First-principles data

Lu4Ba3O9 in R3 by r2SCAN+rVV10 => total magnetic moment per atom 0.00 Bohr magnetons per atom
Tl3NaSe4 in P4/mcc by r2SCAN+rVV10 => total magnetic moment per atom 0.00 Bohr magnetons per atom
RbCsSe in P4/nmm by r2SCAN+rVV10 => total magnetic moment per atom 0.00 Bohr magnetons per atom
Y(CO3)2 in C2/c by DFT-r2SCAN => total magnetic moment per atom 0.11 Bohr magnetons per atom
Fe4NbMg in F-43m by DFT-r2SCAN => total magnetic moment per atom 1.19 Bohr magnetons per atom
Nb8Fe in Fmmm by DFT-r2SCAN => total magnetic moment per atom 0.00 Bohr magnetons per atom
Nb4N5 in I4/m by DFT-r2SCAN => total magnetic moment per atom 0.00 Bohr magnetons per atom
HgBa2 in I4/mmm by r2SCAN+rVV10 => total magnetic moment per atom 0.00 Bohr magnetons per atom
CrHoO4Cl in C2/m by r2SCAN+rVV10 (remark: 4f moments left out) => total magnetic moment per atom 0.00 Bohr magnetons per atom
Co24Fe7Sb in Pm-3m by DFT-r2SCAN => total magnetic moment per atom 1.93 Bohr magnetons per atom
SnInBaH in P3m1 by DFT-HSE06 => total magnetic moment per atom 0.00 Bohr magnetons per atom
Ge2Te3 in R-3m by r2SCAN+rVV10 => total magnetic moment per atom 0.00 Bohr magnetons per atom